Crystal & Symmetry & System & Theory & Remark & Principal ⁶⁷Zn hyperfine value (smallest in size) [MHz] & Principal ⁶⁷Zn hyperfine value (middle in size) [MHz] & Principal ⁶⁷Zn hyperfine value (largest in size) [MHz] \\
\hline
alpha-Al$_2$O$_3$ & R$\bar{3}$c & carbon–zinc complex (C$_{\mathrm{Al}}$–Zn$_{\mathrm{Al}}$), charge -1, spin 1/2, about C1 symmetry, nucleus: Zn with 6 O at 1.92 to 2.20 Å, part of the defect, 2.84 Å from the atom with the most spin & HSE06 & the isotropic part lacks core polarization & 1.04 & 1.20 & 2.00 \\
wurtzite ZnO & P63mc & Mo on Zn's site, charge +3, spin 1/2, about Cs symmetry, nucleus: Zn with 4 O at 1.95 to 2.09 Å, 3.46 Å from the atom with the most spin, mean of 2 alike & HSE06 & the isotropic part lacks core polarization & 7.35 & 7.45 & 9.21 \\